Calculated properties

- beta-MoSi2 [P6222], interstitial Ta: HSE06 (remark: the guest may have taken a host atom's site) closest tantalum–molybdenum distance, charge state +1 2.45 angstrom, closest tantalum–molybdenum distance, charge state -1 2.53 angstrom